β-Ga2O3 [C2/m], Mg on Ga's site next to a vacancy of Ga, on the Ga site with 4 O neighbours at a mean 1.84 Å and the Ga site with 6 O neighbours at a mean 2.00 Å, net spin 2 μB at charge -2 and 1 μB at charge -3, in a metastable form at charge -2; DD-r²SCAN (remark: the pair isn't bound at some charges; an unsure charge correction; its two charges lie on unlike sites; from an extrapolated curve; such barriers missed their lab check, and real ones can be far lower); classical electron trapping barrier from configuration-coordinate potential energy curves, defect charge -2 before capture 0.26 eV
rutile TiO2 [P42/mnm], Re on Ti's site, net spin 1 μB at charge +2 and 2 μB at charge +1, in a metastable form at charge +1; HSE06 (remark: depends on the cell's size; the host also self-traps holes; such barriers missed their lab check, and real ones can be far lower); height of the crossing point above the initial-state minimum in the configuration coordinate diagram, hole capture at q = +1 0.56 eV; ΔEb for h⁺ capture (Marcus), initial charge state +1 0.54 eV
monoclinic hafnium oxide [No. 14], V_O–H_i complex, on the O site with 4 Hf neighbours at a mean 2.20 Å, net spin 0 μB at charge -1 and 1 μB at charge -2; HISS (remark: such barriers missed their lab check, and real ones can be far lower); classical electron trapping barrier from configuration-coordinate potential energy curves, defect charge -1 before capture 0.05 eV; Marcus barrier for electron capture in charge state -1 0.05 eV
bixbyite indium oxide [No. 206], Se_O center, net spin 0 μB at charge +4 and 1 μB at charge +3; HISS (remark: it has rearranged away from the named sites; one charge is never the lowest (negative U); from an extrapolated curve; such barriers missed their lab check, and real ones can be far lower); classical electron trapping barrier from configuration-coordinate potential energy curves, defect charge +4 before capture 0.20 eV; Marcus barrier for electron capture in charge state +4 0.18 eV
β-silicon nitride, Hf_Si–V_N complex, on the N site with 3 Si neighbours at a mean 1.73 Å, net spin 1 μB at charge +2 and 0 μB at charge +1; DD-r²SCAN (remark: one charge is never the lowest (negative U); one vibration describes it poorly; such barriers missed their lab check, and real ones can be far lower); height of the crossing point above the initial-state minimum in the configuration coordinate diagram, hole capture at q = +1 0.10 eV
wurtzite GaN [P63mc], Be on Ga's site next to Zn on Ga's site, net spin 0 μB at charge 0 and 1 μB at charge -1; HISS (remark: one charge is never the lowest (negative U); a lower electronic state was found; the carrier changes its orbital on the way; one vibration describes it poorly; such barriers missed their lab check, and real ones can be far lower); height of the crossing point above the initial-state minimum in the configuration coordinate diagram, hole capture at q = -1 0.48 eV
HZO [No. 7], Au_Hf center, net spin 1 μB at charge -2 and 0 μB at charge -3; DD-r²SCAN (remark: it has rearranged away from the named sites; one vibration describes it poorly; the host also self-traps holes; such barriers missed their lab check, and real ones can be far lower); height of the crossing point above the initial-state minimum in the configuration coordinate diagram, hole capture at q = -3 2.16 eV; ΔEb for h⁺ capture (Marcus), initial charge state -3 0.69 eV
diamond cubic Si [Fd-3m], Pt on Si's site next to interstitial C, net spin 1 μB at charge +1 and 0 μB at charge 0, in a metastable form at charge +1; DD-r²SCAN (remark: the same atoms are lower as another defect; the spin is unsure; from an extrapolated curve; such barriers missed their lab check, and real ones can be far lower); height of the crossing point above the initial-state minimum in the configuration coordinate diagram, hole capture at q = 0 0.01 eV
hexagonal lanthanum oxide, C_O center, net spin 1 μB at charge +5 and 0 μB at charge +4, in a metastable form at charge +4; HSE06 (remark: one charge is never the lowest (negative U); an unsure charge correction; such barriers missed their lab check, and real ones can be far lower); classical electron trapping barrier from configuration-coordinate potential energy curves, defect charge +5 before capture 0.53 eV; Marcus barrier for electron capture in charge state +5 0.23 eV